First-principles data

Compound	Symmetry	Case	Theory	Remark	Largest atomic spin magnetic moment [Bohr magnetons]
NiBi2F8	C2/m	sheet, 1 layer	rVV10	not the ground state	1.682
CaGe2MnO7	#5	-	LAK	-	2.855
Ba2CoO7Si2	#15	-	rev-vdW-DF2	-	2.535
magnesium vanadium oxide MgVO3	#63	-	mBEEF	-	1.085
As3Ga2In4P3	#115	neutral In on the As site (next to 4 Ga), 24-atom host supercell	DFT (LDA)	-	0.020
ordered FrCl0.25Br0.75	#221	Te on the Br site, substitution level 1/12	DFT-HSE06	doubtful	0.810
Cu2Ge3O8	#12	-	DFT (LDA)	not the ground state	0.611
RhPtNiGa intermetallic	#216	-	DFT-PBEsol	-	0.587